EuH in Fm-3m, (211) facet by r2SCAN -> work function 2.65 eV
LiSc4Pt3 in I4/mmm, (314) surface by r2SCAN -> work function 3.30 eV
Mn3N in P6322, (10-10) facet by r2SCAN -> work function 3.40 eV
TiNb2C2 in R-3m, (0001) facet by r2SCAN -> work function 4.73 eV